Computed values

compound	symmetry	case	method	remark	result
2H-GaSb	-	-	PBE+D3(BJ)	-	softest optical mode frequency at q = 0 (negative if unstable) 34.41 cm-1
Si1 Te1 Zr1	-	freestanding sheet	WC	doubtful: differences from other cells or methods may come from unequal k-meshes, smearings or other settings	softest optical mode frequency at q = 0 (negative if unstable) 65.77 cm-1
Ga1 In1 Sb2	#156	-1% axial strain in the [11-20] direction	PBEsol	-	softest optical mode frequency at q = 0 (negative if unstable) 29.22 cm-1
O4 Ta1 V1	#113	-	PET-OMat-S (machine-learned potential)	-	softest optical mode frequency at q = 0 (negative if unstable) 124.0 cm-1
Al1 Cu2 Ga1 O4	#164	-	PBE	-	softest optical mode frequency at q = 0 (negative if unstable) 60.99 cm-1; ε∞ (isotropic average) 5.642; directionally averaged long-wavelength refractive index 2.375
WMoN2	P63/mmc	-	MACE-MPA-0 (machine-learned potential)	-	softest optical mode frequency at q = 0 (negative if unstable) 86.11 cm-1
2H-BaMnO₃	#194	-	PBE	-	softest optical mode frequency at q = 0 (negative if unstable) -33.30 cm-1
beta-Sn	#141	-	GFN1-xTB (tight binding)	-	softest optical mode frequency at q = 0 (negative if unstable) -53.94 cm-1
Cu2 Ga1 O4 Y1	#164	-	PBEsol	-	softest optical mode frequency at q = 0 (negative if unstable) 45.04 cm-1
C15 CaPd₂	-	pressure: 4 GPa	r2SCAN	-	softest optical mode frequency at q = 0 (negative if unstable) 67.50 cm-1
α-Ti	-	(0001) biaxial strain, ε = +1%	GFN1-xTB (tight binding)	-	softest optical mode frequency at q = 0 (negative if unstable) 153.7 cm-1
Co1 Ti1 Zn2	#225	-	PBE	-	softest optical mode frequency at q = 0 (negative if unstable) 158.5 cm-1